With RPBE, we obtain for cobalt on the Al sublattice at the Σ3 (111)[1-10] symmetric tilt grain boundary in NiAl with the CsCl structure (1.76 solutes per nm² of boundary) (remark: not checked against measurements) a minimum E_seg with respect to an equivalent bulk NiAl site (negative if bound) of -0.04 eV.